HSEsol gives a sheet of Sn2Ge2P2IBr a theoretical band gap E_g of 1.3 eV.
LDA predicts that a (001)-oriented surface of SnPb2S3 in Immm (d_slab = 12.4 Å) has a VBM depth below vacuum of 4.2 eV.
PET-OMat-S (machine-learned potential) gives Mg3Zn2CdTe6 in P31m a B_0 of 36 GPa.
r2SCAN+rVV10 predicts that a (11-20)-oriented surface of Ga2NP in R3m (d_slab = 7.0 Å) has a conduction band minimum below the vacuum level of 4.3 eV.
LDA gives Cu3Au-type Ag3Au (remark: doubtful: it includes the strain energy of another functional's geometry) an E_form of 0.0 eV atom⁻¹.
r²SCAN gives Hf2TiSnO8 in P2 (remark: doubtful) a CBM effective mass of 1.37 mₑ.
PBEsol gives a slab model of the (100) surface of ordered Hf0.5Zr0.5Si (approximately 11 Å thick, indexed in the ordered unit cell, with Ti on the outermost Zr sites) a work function of 4.0 eV.
MACE-MPA-0+D3(BJ) (machine-learned potential) predicts that a 2D sheet of ZrSn2SeS5 has a mixing energy relative to isostructural ZrSn2S6 and ZrSn2Se6 sheets of -5.673 meV/atom.
LDA gives ordered Sn0.5Ge0.5O2 in Immm (remark: doubtful: it includes the strain energy of another functional's geometry) an E_form of -1.9 eV atom⁻¹.
r2SCAN+rVV10 gives a 2D sheet of AgBP2S6 in C2 (2 ML) a conduction band minimum below the vacuum level of 4.5 eV.
PET-OMAD-S (machine-learned potential) gives Ga3AlB2P6 in Cm a polycrystalline shear modulus in the Voigt-Reuss-Hill approximation of 58.18 GPa, a Young's modulus (Voigt–Reuss–Hill average) of 145.9 GPa, a maximum zone-centre vibrational frequency of the computational cell of 658.0 cm-1 and a mixing energy relative to GaBP2 and GaAlP2 in the R3m structure of -3.839 meV/atom.
WC gives N substituting for C in TaC in I4/mmm (under -1.6% of biaxial strain in the (001) plane, 1 in 16) an electronic density of states near the Fermi level (within about 0.4 eV) of 0.297 states/eV per atom.